According to GGA-PBEsol, V₂AgGa (P4/mmm, No. 123) has a bulk modulus of 168 GPa. At the PET-OMAD-S (machine-learned potential) level, BaCdBiBr (R3̄m, No. 166) shows a bulk modulus of 30 GPa. At the GGA-PBEsol level, MgZrIrNi (F-43m) shows a bulk modulus of 161 GPa. According to HSE, Na₂LiAg₂AuC₆ (C2, No. 5) has a bulk modulus of 34 GPa. At the GGA-PBEsol level, Ba₂Ca₂O₂SeTe (P3m1, No. 156) shows a bulk modulus of 44 GPa. According to GGA-PBEsol, LiCuIn₂Te₂Se₂ (Fmm2, No. 42) has a bulk modulus of 41 GPa. According to GGA-PBEsol, WRuRhPt (Pmmm, No. 47) has a bulk modulus of 329 GPa. At the GGA-PBEsol level, Zr5Ga (Cmmm) shows a bulk modulus of 104 GPa. According to SevenNet-l3i5 (machine-learned potential), Mg2Cd2Zn2Se3S3 (P1) has a bulk modulus of 51 GPa. According to GGA-PBEsol, KLiGeF₆ (P312, No. 149) has a bulk modulus of 29 GPa. According to PET-OMat-S+D3(BJ) (machine-learned potential), Cs₂SnBr₄I₂ (I4/mmm, No. 139) has a bulk modulus of 12 GPa. At the GGA-PBEsol level, Rh2NiZn4 (I4/mmm) shows a bulk modulus of 158 GPa. According to GGA-PBEsol, BaAlGaTe₄ (P4̄2m, No. 111) has a bulk modulus of 25 GPa. According to GGA-PBEsol, NaAgPbCdCl₆ (R3, No. 146) has a bulk modulus of 34 GPa. According to SG4, CaPd7 (Fm-3m) has a bulk modulus of 159 GPa. At the GGA-PBEsol level, HfReSn₂S₈ (C2/m, No. 12) shows a bulk modulus of 35 GPa.